DFT (r2SCAN) run on MoRuRhSi (space group #139) (remark: doubtful: the cell and its end members may not have kept one structure) finished: ΔE_mix vs. P4/mmm MoRu2Si and P4/mmm MoRh2Si = -27.77 meV atom⁻¹
r2SCAN+SOC run on Mo2RuRh3Si2 (space group I4mm) (remark: doubtful: the cell and its end members may not have kept one structure) finished: ΔE_mix vs. P4/mmm MoRu2Si and P4/mmm MoRh2Si = -19.92 meV atom⁻¹